Calculated properties

K₆SnF₁₂ (R-3) by DFT (r2SCAN) -> electronic density of states N(E_F) with SO coupling 0.68 per eV per atom
Mg3Ag2Bi (P4/mmm) by DFT (r2SCAN) -> electronic density of states N(E_F) with SO coupling 0.27 per eV per atom
Hf₂Pd₃Au₃ (R32) by DFT (r2SCAN) -> electronic density of states N(E_F) with SO coupling 0.41 per eV per atom
Ta₂Pd₉Cu (P4/mmm) by DFT (r2SCAN) -> electronic density of states N(E_F) with SO coupling 0.25 per eV per atom
Sc3Pt (Cmcm) by DFT (r2SCAN) -> electronic density of states N(E_F) with SO coupling 0.91 per eV per atom, cohesive energy including spin-orbit coupling 5.03 eV atom⁻¹
OsGe2 (C2/m) by DFT (r2SCAN) -> electronic density of states N(E_F) with SO coupling 0.07 per eV per atom
Mg₅GaSn₄ (P4/mmm) by DFT (r2SCAN) -> electronic density of states N(E_F) with SO coupling 0.40 per eV per atom
Mg₂SnBi (P4/mmm) by r2SCAN+rVV10 -> electronic density of states N(E_F) with SO coupling 0.40 per eV per atom
RhIrPd (Pmmn) by DFT (r2SCAN) -> electronic density of states N(E_F) with SO coupling 1.40 per eV per atom
Rb₂Pu₃IrO₁₂ (C2) by DFT (r2SCAN) -> electronic density of states N(E_F) with SO coupling 0.14 per eV per atom
Y₁₀In₃Te₃ (P-62m) by DFT (r2SCAN) -> electronic density of states N(E_F) with SO coupling 0.45 per eV per atom
Sr₂Mg₁₂Au₇ (P-6) by DFT (r2SCAN) -> electronic density of states N(E_F) with SO coupling 0.43 per eV per atom
Y6AsP2Te3 (C2/m) by r2SCAN+rVV10 -> electronic density of states N(E_F) with SO coupling 0.38 per eV per atom
MnGa₂SbO₈ (Cmmm) by r2SCAN+U -> electronic density of states N(E_F) with SO coupling 0.19 per eV per atom
MoNi₄Pt₃ (Immm) by DFT (r2SCAN) -> electronic density of states N(E_F) with SO coupling 1.25 per eV per atom
La₂YAu (Imm2) by DFT (r2SCAN) -> electronic density of states N(E_F) with SO coupling 1.09 per eV per atom